a (001)-oriented orthorhombic Li2HOI surface [Pnma] (13.2 Å slab) was studied in r²SCAN, where its ionization potential (IP) equals 6.06 eV.

The (100) face of orthorhombic HfGeO4 (hafnium germanate) [Cmmm] (13.0 Å slab) was studied in GGA-PBEsol, where its ionization potential (IP) equals 7.94 eV.